A chlorine atom occupying an oxygen lattice site in calcium oxalate (CaC2O4) [Pmna] (site 4h at 0 0.47 0.18) was studied in r2SCAN with HSE06 band edges, where its (0/-) level's depth below the conduction band minimum equals 0.11 eV.
Within DFT-r2SCAN, Au-197 Mossbauer data on SnRhAuSe3 [Cmcm] is found to have an electric quadrupole splitting at the gold nucleus of -3.35 mm/s, an electric field gradient (EFG) Vzz at gold nuclei of -31.2 ×10²¹ V/m² and an asymmetry parameter of the electric field gradient at Au of 0.28.
Within r2SCAN + SOC, PtCo4V [P6/mmm] is found to have a MCA constant of -3.17 MJ/m³ and an E_MCA of -0.29 meV per magnetic atom.
Within r2SCAN with HSE06 band edges, a hydrogen interstitial in Ga2Ba4O7 [P2_1/c] (in the growth that favours it most) is found to have a midgap formation energy of 0.54 eV.
Within DFT-r2SCAN, PtNi3La2Si4 [P-4m2] is found to have an electric field gradient (EFG) Vzz at platinum nuclei of -9.90 ×10²¹ V/m² and an asymmetry parameter of the electric field gradient at Pt of 0.00.
Within r2SCAN + SOC, V2BiGdO8 [I-4m2] is found to have a μ_orb of Gd (spins ∥ c) of 0.014 μB and a Gd orbital magnetic moment (spin quantization axis along a) of 0.014 μB.
Within r2SCAN with HSE06 band edges, interstitial Ba in BaTa2O6 [P-31m] (in the growth that favours it most) (remark: further charges may be stable) is found to have a midgap formation energy of 0.74 eV.
ordered W0.25Mo0.75Te0.5Se0.5S [P3m1] was studied in r2SCAN+rVV10, where its single-crystal elastic constant C12 equals 64.0 GPa and its single-crystal elastic constant C14 equals 0.0 GPa.
ordered SnSe0.75S0.25 [Pm] was studied in r2SCAN+rVV10 and r2SCAN, where its conduction-band polaron mass equals 0.26 m0.
Within r2SCAN with HSE06 band edges, interstitial O in Ba5Pt2O9 [P321] (remark: further charges may be stable) is found to have a ZPL energy for electron capture by the 0 charge state of 2.25 eV.
Ti on Nb's site in Sr4AlNbO8 [P21/c] (in the growth that favours it most) was studied in r2SCAN with HSE06 band edges, where its charge-state 0 formation energy (EF at the VB maximum) equals 1.31 eV and its charge-state -1 formation energy (EF at the VB maximum) equals 2.16 eV.
monolayer Sb2Te3 on Al(110) was studied in r2SCAN+rVV10, where its vacuum-level shift ΔE_vac upon sheet adsorption equals 0.264 eV.
Al on Ti's site in tetragonal PbTiO3 [P4mm] (in the growth that favours it most) was studied in r2SCAN with HSE06 band edges (remark: further charges may be stable), where its charge-state -1 formation energy (EF at the VB maximum) equals 1.71 eV.
Within DFT-HSE06, IrMgAsO6 [P-31c] is found to have a calculated band gap Eg of 0.83 eV.
RuCoCa2O6 [P-1] was studied in r2SCAN+U shifted to the HSE06 gap, where its refractive index at 589 nm in a direction 49° from the b axis equals 2.81, its n (λ = 589 nm, E at 43° to c) equals 2.88 and its refractive index at 589 nm for light polarized at 40° to a equals 3.35.
potassium diuranate (K2U2O7) [P2_1/c] was studied in r2SCAN + SOC, where its thermoelectric power of the undoped crystal along its second-best conducting axis at 900 K equals -315 uV/K.